Simulation summary

[r2SCAN+rVV10] T-phase (P42/nmc) HfO₂ (112) film with 10 layers of metal ions and vacuum on both sides, pristine surface, indexed using lattice parameters 3.6, 3.6 and 5.2 Å (remark: not checked against measurements; the film left that phase as it relaxed, and what it became depends on the search): mean cation Bader charge in cation layer 1 (counted from the surface, mean of both faces) = 2.58 e, mean cation Bader charge in cation layer 2 (counted from the surface, mean of both faces) = 2.65 e, mean cation Bader charge in cation layer 3 (counted from the surface, mean of both faces) = 2.66 e, mean cation Bader charge in cation layer 4 (counted from the surface, mean of both faces) = 2.66 e, mean cation Bader charge in cation layer 5 (counted from the surface, mean of both faces) = 2.66 e
[r2SCAN+rVV10] substrate-free ZrO₂ film 10 cation layers thick, cut parallel to the (011) plane of the monoclinic P21/c crystal, adsorbate-free (remark: not checked against measurements): mean cation Bader charge in cation layer 1 (counted from the surface, mean of both faces) = 2.60 e, mean cation Bader charge in cation layer 2 (counted from the surface, mean of both faces) = 2.66 e, mean cation Bader charge in cation layer 3 (counted from the surface, mean of both faces) = 2.67 e, mean cation Bader charge in cation layer 4 (counted from the surface, mean of both faces) = 2.67 e, mean cation Bader charge in cation layer 5 (counted from the surface, mean of both faces) = 2.67 e
[r2SCAN+rVV10] substrate-free Hf₀.₅Zr₀.₅O₂ film 6 cation layers thick, cut parallel to the (001) plane of the monoclinic P21/c crystal, Hf and Zr occupying alternate planes, 2×1 surface unit cell, adsorbate-free (remark: not checked against measurements): mean cation Bader charge in cation layer 1 (counted from the face with the higher vacuum level) = 2.58 e, mean cation Bader charge in cation layer 2 (counted from the face with the higher vacuum level) = 2.66 e, mean cation Bader charge in cation layer 3 (counted from the face with the higher vacuum level) = 2.66 e, mean cation Bader charge in cation layer 4 (counted from the face with the higher vacuum level) = 2.66 e, mean cation Bader charge in cation layer 5 (counted from the face with the higher vacuum level) = 2.66 e, mean cation Bader charge in cation layer 6 (counted from the face with the higher vacuum level) = 2.60 e